Simulation summary

| formula | space group | system | method | remark | electron effective mass [m0] |
|---|---|---|---|---|---|
| monoclinic ordered W0.2Mo0.8Se2 | Cm, No. 8 | - | HSEsol | doubtful | 0.56 |
| TiRuO3 | P21/m | - | PBEsol+U | doubtful | 1.33 |
| trigonal InSiTe3 | P-31m, No. 162 | 2D sheet, 3-layer-thick film | HSE06+D3 | - | 0.28 |
| trigonal GaHgTeI | P3m1, No. 156 | 2D sheet, 3-layer-thick film | r2SCAN+rVV10 | - | 0.34 |
| monoclinic Pb2CaO2Cl2 | C2/m, No. 12 | 2D sheet, 2-layer-thick film | rVV10 | - | 0.44 |
| PbSn3Se4 | Pm | - | r2SCAN+rVV10 | - | 0.20 |
| BaSrSO | I-4m2 | - | DFT (r2SCAN) | - | 0.48 |
| orthorhombic GaInSe3 | Cmc21, No. 36 | 2D sheet, 1L | r2SCAN+rVV10 | - | 0.27 |
| CoTeMoO6 | P21212 | sheet, 2 layers | DFT (r2SCAN) | not the ground state | 1.97 |
| PoHgSe2 | C2/m | sheet, 1 layer | r2SCAN+D3(BJ) | - | 0.33 |
| orthorhombic ordered Sn0.25Si0.75O2 | Immm, No. 71 | - | DFT (PBEsol) | - | 0.34 |
| trigonal Cs3ClBr2 | P-3m1, No. 164 | - | DFT (PBEsol) | - | 0.38 |
| monoclinic LuO2 | C2/m, No. 12 | - | hybrid DFT (HSE06) | - | 1.17 |
| trigonal MnHf2Ba3O9 | P-3m1, No. 164 | - | DFT (PBEsol) | doubtful | 0.97 |
| trigonal TlCsTe | P3m1, No. 156 | - | hybrid DFT (HSE06) | doubtful | 1.82 |
| orthorhombic CdSr2PAs | Cmc21, No. 36 | - | r2SCAN+D4 | - | 0.17 |
| CsRbCuAuCl6 | I-4m2 | - | mBJ | - | 0.46 |
| In4Ga2Te3Se3 | Cm | - | r2SCAN+rVV10 | - | 0.12 |
| GaSF | Pnnm | sheet, 2 layers | HISS | - | 0.33 |
| AgAuIn2O4 | P2/m | - | hybrid DFT (HSE06) | - | 0.48 |
| orthorhombic SnZrSe4 | Cmc21, No. 36 | 2D sheet, 2-layer-thick film | r2SCAN+D3(BJ) | - | 0.56 |
| monoclinic In2SSe2 | C2/m, No. 12 | - | DFT-LDA | - | 0.12 |
| rhombohedral InYSe2 | R3m, No. 160 | - | DFT (r2SCAN) | - | 0.49 |
| Sr2PbS3 | C2/c | - | BLYP | doubtful | 0.79 |